When an N atom (in C2H6HfN; bonded to 2 C and Hf) of the adsorbed product of the step O-H* + (O)2Hf(NMe2)2* → (O)3Hf(NMe2)* + HNMe2 (earlier: Hf(NMe2)4 binds at O-H and loses NMe2 as HNMe2, then the grafted group loses NMe2 as HNMe2 to another O-H) on hydroxylated monoclinic HfO2(-111) surface (2.3 terminal OH/nm², 2.3 bridging OH/nm²) (0.76 nm⁻² coverage) is calculated with r2SCAN ΔSCF on r2SCAN+rVV10 geometries (remark: not checked against measurements; the product may have lower forms), the shift of the nitrogen 1s binding energy from that of nitrogen bonded to 2 C and one Hf in tetrakis(dimethylamino)hafnium vapour is -0.49 eV, the initial-state N 1s binding energy shift (vs. N bound to 2 C and Hf in gaseous TDMAH) is 0.25 eV and the screening contribution ΔE_scr to the N 1s XPS shift from N with 2 C and one Hf as nearest neighbours in Hf(NMe2)4 vapour is -0.74 eV.
When an N atom (in C8H25HfN4; bonded to 2 C and Hf; one of 3 alike) of reacted Hf(NMe2)4 (turned into C8H25HfN4 (with H from the slab, on O)) on (0001) surface of β-Si3N4 with OH and NH coverages of 6.0 and 6.0 nm⁻² (0.67 nm⁻² coverage) is calculated with HSE06 ΔSCF on r2SCAN+rVV10 geometries (remark: not checked against measurements; the surface is metastable, as it has a lower form; other products may be lower), the shift of the nitrogen 1s binding energy from that of nitrogen bonded to 2 C and one Hf in tetrakis(dimethylamino)hafnium vapour is -0.11 eV.
When an N atom (in C4H13N2OZr; bonded to 2 C and Zr; accepting an H bond from O; one of 2 alike) of the adsorbed product of the step O-Zr(NMe2)3* + H2O → O-Zr(NMe2)2(OH)* + HNMe2 (earlier: Zr(NMe2)4 binds at O-H and loses NMe2 as HNMe2) on low-cristobalite SiO2 (101) facet terminated by single silanols at 4.9/nm² (0.61 nm⁻² coverage) is calculated with PBEsol ΔSCF on r2SCAN+rVV10 geometries (remark: not checked against measurements; the product may have lower forms), the N 1s core-level shift relative to N bonded to 2 C and Zr in gas-phase Zr(NMe2)4 is 0.57 eV.
We ran PBEsol ΔSCF on r2SCAN+rVV10 geometries on an N atom (in C11H24HfN3, which has no bond to the surface; bonded to H, 2 C and Hf) of reacted HfCp(NMe2)3 (turned into C11H24HfN3 (with H from the slab, with no bond to the surface)) on ruthenium (0001) bearing a complete H adlayer in the fcc positions (0.99 nm⁻² coverage) (remark: not checked against measurements; other products may be lower; the hole is probably overscreened in this small cell; a charge-transfer final state, so the main line may lie higher) and found that its ΔEB(N 1s) relative to gas-phase CpHf(NMe2)3 (N bound to 2 C and Hf), with Φ of the adsorbate-free surface added to the adsorbate's EB is 2.73 eV.
We ran HSE06 ΔSCF on r2SCAN geometries on As on N's site next to a vacancy of N in wurtzite GaN [P63mc] (charge +1, atom: N with 4 Ga at 1.90 to 2.00 Å, 3.2 Å from the defect) (remark: such values missed their lab check) and found that its N 1s XPS chemical shift relative to the defect-free host is 0.63 eV.